Calculated properties

one-shot HSE06 on r2SCAN+rVV10 orbitals and geometries predicts that a free-standing (100) slab of tetragonal (P42/nmc) HfO₂ with 8 cation layers (indexing cell: 3.6 × 3.6 × 5.2 Å, surface substitution: O → 2 F, count on each face: 1 per 37 Å² cell) (remark: not checked against measurements; it may have no barrier to the lower form; only metastable; the k-mesh can miss a band edge) has an E_vac − E_CBM(bulk) averaged over both faces of 2.75 eV.